Simulation summary

formula; space group; measured; functional; result
ReO2; Fm-3m; -; GGA-PBE; net magnetic moment 0.3 μB/atom
tetragonal Gd3Pt2Au4In3; I4/mmm, tetragonal; -; r²SCAN; formation energy -0.8 eV/atom
RaSrHf2O6; Imm2; -; r²SCAN; formation energy -3.6 eV/atom
HgTe; I-43d; HgTe (F-43m): formation enthalpy -33.9 kJ/mol (298 K); r²SCAN; formation energy -0.1 eV/atom